First-principles data

With r2SCAN, we obtain for a Ge dopant on a C site (GeC) in Ti$_2$CN (I4$_1$/amd) (alloy with an ordered atomic arrangement) a Bader charge on Ge of -1.11 e, a Ge site moment, m(Ge) of 0 Bohr magnetons, an Ω$_{rel}$ of 12.7 Å³ and a minimum Ge-Ti distance of 2.32 Å. Calculations on a surface Ge atom (bonded to 3 Ge, and to Co of the adsorbate; 0.5 Å below the adsorbate-free surface's top heavy atom) beside intact adsorbed dicobalt hexacarbonyl tert-butylacetylene on bare Ge(100), with buckled dimers (p(2×2)) (coverage 0.78 per nm²) with r2SCAN on r2SCAN+rVV10 geometries (remark: partly dissociated, with a bond stretched by over 18%) yield a ground-state partial charge on Ge from Bader analysis of 0.13 e and a Bader atomic charge q(Ge) in the core-hole final state, hole charge counted of -0.21 e.